When Ti_Si in pentatitanium trisilicide (Ti5Si3) [P63/mcm, No. 193] is calculated with r2SCAN + defect scattering theory (remark: not checked against measurements; only the initial slope, as a whole at.% may add far less), the Tr(Δρ0)/(3c) (c → 0) is 88.7 μΩ cm per at.%, the dilute-limit defect resistivity per at.% for current along a is 116 μΩ cm per at.% and the specific residual resistivity along the c axis (dilute limit) is 34.0 μΩ cm per at.%.

When polar orthorhombic (Pca21) Hf0.5Zr0.5O2 with Ba on 3.12% of the cation sites and compensating vacancies on 1.56% of the O sites ((001) film at +2% biaxial strain, one quasi-random Zr16Hf15BaO63 cell, single domain, axis 1 the long one and 3 along the polarization as counted from fluorite) is calculated with PBEsol (remark: not checked against measurements), the elastic tensor component C11 is 235 GPa, the elastic tensor component C22 is 327 GPa, the elastic tensor component C33 is 323 GPa, the elastic tensor component C23 is 99 GPa, the elastic tensor component C13 is 69 GPa and the elastic tensor component C12 is 69 GPa.